{"compound": "Ba3Y2MoO9", "space_group": "P-3m1", "system": "neutral vacancy on the Ba sublattice (V(Ba)) (site 1 of 2), 30 atoms per supercell", "method": "DFT (r2SCAN)", "calculated largest energy gap near the Fermi level [eV]": 1.725, "calculated energy of the lowest unoccupied state relative to the highest occupied state [eV]": 0.000}
{"compound": "Ba4Co3NiGa8", "space_group": "Cm", "method": "r2SCAN+rVV10", "remark": "doubtful: it includes the strain energy of another functional's geometry", "E_f [eV/atom]": -0.32}